First-principles data

r2SCAN ΔSCF on r2SCAN+rVV10 geometries run on pristine CoSi2(111) terminated by a complete Si–Co–Si triple layer, Co atom (bonded to 4 C and Co) of intact adsorbed Co2(CO)8, surface concentration Γ = 0.91 nm⁻² (remark: its lab check passed, but had no case like this; its calibration, in a metal, may not carry over; at best metastable, as a reacted form is lower; a charge-transfer final state, so the main line may lie higher; less sure for a transition metal in a compound) finished: core-level Co 2p3/2 binding energy (from the Fermi level, calibrated to one measured line) = 780.41 eV
HSE06 on r2SCAN geometries run on a-In-Ga-O (cation ratio In:Ga = 1:2), H atom (neighbours Ga at 1.53 Å (which has 3 O); nearest O at 2.35 and 2.37 Å) at an O vacancy holding two H (charge +2; as one H on metal and a hydroxyl; the missing O was bonded to 2 In and 1 Ga; nearest metals Ga at 1.9 Å, In at 2.3 Å, In at 2.4 Å, In at 3.4 Å and Ga at 3.5 Å) (remark: such values missed their lab check, which had only other elements; a learned potential made the glass; includes a lasting rearrangement of the glass) finished: quadrupole coupling C_Q of ²H = 0.083 MHz, field-gradient asymmetry η = 0.08
RPBE//r2SCAN+rVV10 run on silicon (100) surface, initially bare with p(2×2) buckled dimers, with 13.5 × 10¹⁴ I atoms/cm² adsorbed, removal of one surface atom as SiI2(g), periodic surface cell, 1.18 nm² in area (remark: not checked against measurements; a rebuilt layer, which a real surface needn't reach; an upper bound; may include the layer's own relaxation) finished: removal energy (at the easiest site found, with any ligands taken from the surface) = -0.39 eV
r2SCAN run on a-Ga-Zn-O (cation ratio Ga:Zn = 1:1), Ga atom (neighbours O at 1.85, 1.89, 1.96 and 2.24 Å; H at 1.60 Å; nearest metal Ga at 2.89 Å; 1.6 Å from the defect) at an O vacancy holding one H (charge +1; as H on metal; the missing O was bonded to 2 Ga and 1 Zn; nearest metals Ga at 1.8 Å, Zn at 2.0 Å, Ga at 3.1 Å, Ga at 3.5 Å and Zn at 3.6 Å) (remark: not checked against measurements; a learned potential made the glass; without the cell's charged background, about 0.2 eV higher per unit of positive charge; with the core hole its sign may differ) finished: initial-state Ga 1s binding-energy shift (relative to its element's mean in the defect-free film) = 0.43 eV, initial-state Ga 1s binding-energy shift (relative to the same atom without the defect) = 0.23 eV
HSE06 run on cubic Sc2O3 (Ia-3), interstitial Ti, in the lowest form on its migration path (remark: the supercell may bias an open shell's anisotropy; not checked against measurements) finished: lowest principal value of the elastic dipole (positive if it expands the crystal) (charge +2, Fermi level at the valence band top) = 11.8 eV, middle principal value of the elastic dipole (positive if it expands the crystal) (charge +2, Fermi level at the valence band top) = 11.8 eV, highest principal value of the elastic dipole (positive if it expands the crystal) (charge +2, Fermi level at the valence band top) = 13.9 eV
BEEF-vdW on rescaled rev-vdW-DF2 geometries run on inward B diffusion step at the CoSi(100) surface terminated by Co and Si, B areal density 1.3 nm⁻², from the energetically preferred site in the top 2.15 Å to that 2.15–4.3 Å below the surface (remark: not checked against measurements; a host atom moved far off its site; metastable, as a structure with a displaced host atom lies lower; the saddle leads to a state with a displaced host atom; not the effective barrier, as the route passes a lower minimum that would trap the atom) finished: energy of the saddle point relative to the starting site (without zero-point energy) = 0.85 eV
HSE06 on r2SCAN geometries run on TiO2 (titanium dioxide) (I41/amd), anatase-type lattice, tensile strain along [001] under uniaxial stress, other stresses relaxed (remark: past the first instability in r2SCAN; on a coarse k-mesh that may miss the band edges) finished: band gap (at r2SCAN's highest stress) = 4.08 eV
rev-vdW-DF2 run on MoO2 on Si-terminated Mo3Si(110) with 14.8 preadsorbed Si atoms per nm², slab area 1.35 × 10⁻¹⁴ cm² per cell (remark: this method missed its lab check on clean surfaces; the surface itself rearranges; a ligand has nearly left the adsorbed molecule; the layer has a lower arrangement that the search missed) finished: adsorption energy (negative if bound) = -5.19 eV, change in adsorption energy from the clean surface (positive if weaker) = 0.64 eV
r2SCAN + Landauer transport run on F at the Σ3(112)[1-10] symmetric tilt GB in fcc Ir, replacing Ir, 1.38 solute atoms per nm² (remark: this method missed its lab check on pure metals' clean boundaries; may not be converged) finished: specific resistance added to the clean boundary's = 0.066 fΩ m², specific resistance = 0.640 fΩ m², mean electron reflection probability = 56.1 %, Landauer conductance per area = 0.8755 ×10¹⁵ S/m²
r2SCAN+rVV10 with HSE06 band edges run on ordered Ga0.5Al0.5Sb (P-4m2), Sn substituting for Al (SnAl), alloy with ordered site occupancies (remark: this method missed its lab check) finished: highest stable charge = 1 e, lowest stable charge = 0.00 e
r2SCAN+rVV10 run on α-cristobalite SiO2(101) slab with 4.9 single Si–OH groups per square nanometer of surface, reaction Zr-O-H* + TiCl4 → Zr-O-TiCl3* + HCl (next cycle's ligand exchange; following O-H* + ZrCl4 → O-ZrCl3* + HCl and then O-ZrCl3* + H2O → O-ZrCl2(OH)* + HCl and then O-ZrCl2(OH)* + H2O → O-ZrCl(OH)2* + HCl and then O-ZrCl(OH)2* + H2O → O-Zr(OH)3* + HCl; the grafted Zr is bonded to one O and one OH of the surface), simulation box cross-sectional area: 1.63 nm2 (remark: other bonds change too) finished: zero-point correction to the activation barrier (from the adsorbed state) = -0.12 eV, zero-point correction to the transition-state energy (relative to the separated reactants) = -0.11 eV, zero-point correction to the reaction energy (from the separated reactants to the separated products) = -0.10 eV
B3LYP-D4/C-PCM with no outer waters run on aqueous-phase [Ce(H3SiO4)2(OH)(H2O)4], distorted capped trigonal prismatic, doublet, ligand bound by 2 O, protonated at O ×6; ligand, in any protonation state: silicate finished: O-H bond length of the most positive H = 0.970 Å, zero-point energy = 525.8 kJ/mol, coordination number of Ce = 7